Simulation summary

crystal; case; functional; S 3p share of the orbital emptied by vertical ionization [%]; La 5d share of the orbital emptied by vertical ionization [%]; C 2p share of the orbital emptied by vertical ionization [%]; root-mean-square radius of the orbital emptied by vertical ionization [Å]
gaseous LaCp2(SH); name: bis(cyclopentadienyl)(sulfanyl)lanthanum; ωB97M-V//ωB97X-D3(BJ); 85; 7; 6; 1.7